We ran SCAN on Au substituting for Mg in MgPb2 [P-6m2] (25% Au) (remark: doubtful) and found that its density of states within about 0.4 eV of the Fermi energy is 0.427 states/eV per atom.
We ran GGA-PBEsol on ThCr2Si2-type YIr2Si2 and found that its density of states within about 0.4 eV of the Fermi energy is 0.325 states/eV per atom.
When a neutral vacant Ti site (site 1 of 4) in orthorhombic Ti2NbCN2 [Amm2] (24-atom cell) is calculated with r²SCAN, the density of states within about 0.4 eV of the Fermi energy is 0.321 states/eV per atom.
When a neutral Si-on-C antisite defect in trigonal Si3CGe2 [P3m1] (24-atom cell) is calculated with GGA-PBEsol, the density of states within about 0.4 eV of the Fermi energy is 0.127 states/eV per atom.
We ran GGA-PBE on orthorhombic Zr4Al3 [Cmmm] and found that its density of states within about 0.4 eV of the Fermi energy is 0.596 states/eV per atom.
We ran r²SCAN on a neutral vacant O site (site 2 of 3) in orthorhombic NbTi3O8 [Cmmm] (24-atom cell) (remark: doubtful: the average over energy may be far from the value at the Fermi level itself, and can even change the other way) and found that its density of states within about 0.4 eV of the Fermi energy is 0.482 states/eV per atom.
We ran GGA-PBEsol on TaNbAsP [Imm2] and found that its density of states within about 0.4 eV of the Fermi energy is 0.213 states/eV per atom.
When cubic ordered Sn0.375Si0.125Ge0.5 [P-43m] is calculated with LDA, the density of states within about 0.4 eV of the Fermi energy is 0.055 states/eV per atom.
When a Nb-on-Ta substitution (11-fold site) in monoclinic Ti2TaCo3 [Cm] (25% Nb) is calculated with r2SCAN+rVV10, the density of states within about 0.4 eV of the Fermi energy is 0.892 states/eV per atom.
When a Cu-on-Li substitution in tetragonal LiFeP [P4/nmm] (25% Cu) is calculated with r²SCAN, the density of states within about 0.4 eV of the Fermi energy is 0.531 states/eV per atom.
When a substitutional Cd atom in bct indium (1 in 27) is calculated with LDA, the density of states within about 0.4 eV of the Fermi energy is 0.445 states/eV per atom.
When a Ga-on-Si substitution (11-fold site) in hexagonal Ni7Si4 [P-6m2] (25% Ga) is calculated with GGA-PBEsol (remark: doubtful: the average over energy may be far from the value at the Fermi level itself, and can even change the other way), the density of states within about 0.4 eV of the Fermi energy is 0.499 states/eV per atom.
When an Au-on-Ni substitution in cubic ThNi2 [Fd-3m] (1 in 16) is calculated with r²SCAN, the density of states within about 0.4 eV of the Fermi energy is 1.024 states/eV per atom.
We ran GGA-PBE on an As-on-Si substitution (next to 2 Nb, 4 Si and 2 Ti) in orthorhombic Ti3NbSi8 [Amm2] (12.5% As) and found that its density of states within about 0.4 eV of the Fermi energy is 0.432 states/eV per atom.
When monoclinic Fe3Co2Pt [P2/m] is calculated with GGA-PBE, the density of states within about 0.4 eV of the Fermi energy is 0.840 states/eV per atom, the electron spin polarization in an energy window around EF is -59.83 % and the largest single-site spin moment (m_max) is 2.869 Bohr magnetons.
When a neutral Ge vacancy in Si4Ge3C [P-43m] (32-atom cell) is calculated with RPBE, the density of states within about 0.4 eV of the Fermi energy is 0.238 states/eV per atom.
We ran BLYP on a neutral vacant Sn site in cubic AuMnSn [F-43m] (24-atom cell) and found that its density of states within about 0.4 eV of the Fermi energy is 0.395 states/eV per atom, its electron spin polarization in an energy window around EF is -6.04 %, its net μ_spin per cell is 32.42 Bohr magnetons and its largest single-site spin moment (m_max) is 4.008 Bohr magnetons.
We ran revPBE+D3(BJ) on a neutral vacant Ge site in orthorhombic ordered SrCuSi0.5Ge0.5 [Pmm2] (24-atom cell) and found that its density of states within about 0.4 eV of the Fermi energy is 0.460 states/eV per atom.
We ran LDA on a neutral Sn-on-Ge antisite defect in trigonal GeSi3C3Sn [P3m1] (32-atom cell) and found that its density of states within about 0.4 eV of the Fermi energy is 0.151 states/eV per atom.
We ran GGA-PBE on a neutral vacant C site in rhombohedral TiMoC2 [R-3m] (28-atom cell) and found that its density of states within about 0.4 eV of the Fermi energy is 0.380 states/eV per atom.
When monoclinic ordered SnPtS2Te0.75Se1.25 [Cm] is calculated with LDA, the density of states within about 0.4 eV of the Fermi energy is 0.241 states/eV per atom.
We ran GGA-PBE on a Si-on-Al substitution in rhombohedral GaAlNP [R3m] (1 in 7) and found that its density of states within about 0.4 eV of the Fermi energy is 0.178 states/eV per atom.
When monoclinic PdAuSn8 [C2] is calculated with GGA-PBE, the density of states within about 0.4 eV of the Fermi energy is 0.399 states/eV per atom.
When hexagonal NbMoS4 [P-6m2] is calculated with GFN1-xTB (tight binding), the density of states within about 0.4 eV of the Fermi energy is 0.468 states/eV per atom.